DFT results

Crystal & System & Functional & Remark & Result \\
\hline
α-cristobalite SiO$_{2}$(101) surface with 4.9 OCH$_{3}$ groups per nm² & reaction OMe* + aniline → NHPh* + MeOH, 1.63 nm² periodic slab model & optB88-vdW//r2SCAN+rVV10 & not checked against measurements & reaction energy (from the separated reactants to the adsorbed products) -0.23 eV; reaction energy (from the separated reactants to the separated products) 0.19 eV; desorption energy of the gaseous product 0.42 eV \\
the reaction Mo(cyclo[CCHCHCHCH])* → Mo* + cyclo[CCHCHCHCH]* on Mo(321) & - & optB88-vdW//rev-vdW-DF2 & this method puts whole depositions too far uphill & reaction energy (each species adsorbed separately) -0.08 eV \\
H-covered (0001) surface of AlN & reaction GaCl3(g) + H* → GaCl2* + HCl(g) (exchange with a surface group; the molecule's Cl atom bonds to the surface group's H atom, and the rest of the molecule stays on the surface) at a surface Al atom, 3/4 ML H, 1.00 nm² supercell & RPBE//r2SCAN+rVV10 & not checked against measurements; other bonds change too & reaction energy (from the separated reactants to the separated products) -0.92 eV; reaction energy (from the separated reactants to the adsorbed products, before desorption) -0.81 eV; desorption energy of the gaseous product -0.11 eV \\
AlH(CH$_{3}$)$_{2}$Br(ads) → AlH(CH$_{3}$)Br(ads) + CH$_{3}$(ads) on Al$_{3}$Ti(110) with Al termination & - & optB88-vdW//rev-vdW-DF2 & this method puts whole depositions too far uphill & reaction energy (each species adsorbed separately) -0.09 eV \\